Simulation summary

We ran r2SCAN on As_i in GaAs (charge state +1) and found that its Q_As (Bader, single atom at r = 0.0 Å from the defect centre) is -0.20 e, its Q_Ga (Bader, single atom at r = 2.3 Å from the defect centre) is 0.58 e, its mean Bader charge on 2 As atoms at 2.4 Å from the defect centre is -0.50 e, its mean Bader charge on 2 Ga atoms at 3.0 Å from the defect centre is 0.68 e, its Q_Ga (Bader, single atom at r = 3.2 Å from the defect centre) is 0.69 e and its Q_As (Bader, single atom at r = 3.3 Å from the defect centre) is -0.65 e.